DFT results

At the DD-PBE0 on HSE06 geometries level, a pair made of a Mg-for-Al substitution and a Zn-for-Al substitution in AlN (aluminium nitride) (charge 0, spin 1, about Cs symmetry, nucleus: N with 3 Al at 1.86 to 1.89 Å and 1 Zn at 1.93 Å, 3.18 Å from the atom with the most spin, mean of 2 alike) shows an isotropic ¹⁴N hyperfine coupling a of 2.21 MHz, an axial ¹⁴N hyperfine coupling b (A∥ = a + 2b) of 2.58 MHz, a quadrupole coupling eQVzz/h of ¹⁴N of 1.36 MHz and a net spin on the atom (in its Voronoi cell) of 0.135 electrons.
At the DD-PBE0 on HSE06 geometries level, a pair made of an Al-for-B substitution and a B-on-N antisite defect in h-boron nitride (at the measured lattice, charge -1, spin 1/2, about Cs symmetry, nucleus: N with 3 B at 1.46 to 1.59 Å and 1 Al at 2.05 Å, 2.86 Å from the atom with the most spin) shows an isotropic ¹⁴N hyperfine coupling a of 2.10 MHz, an axial ¹⁴N hyperfine coupling b (A∥ = a + 2b) of 0.36 MHz, a quadrupole coupling eQVzz/h of ¹⁴N of -0.47 MHz and a net spin on the atom (in its Voronoi cell) of 0.004 electrons.
At the HSE06 hybrid DFT level, a pair made of a Be-for-Ga substitution and an In-for-Ga substitution in GaN (gallium mononitride) (charge 0, spin 1/2, about C1 symmetry, nucleus: N with 3 Ga at 1.94 Å, with the most spin) shows an isotropic ¹⁴N hyperfine coupling a of 30.7 MHz, an axial ¹⁴N hyperfine coupling b (A∥ = a + 2b) of 36.6 MHz, a quadrupole coupling eQVzz/h of ¹⁴N of 4.51 MHz, a field-gradient asymmetry η of 0.01, a net spin on the atom (in its Voronoi cell) of 0.799 electrons and a net s spin on the atom (in its PAW sphere) of 0.021 electrons.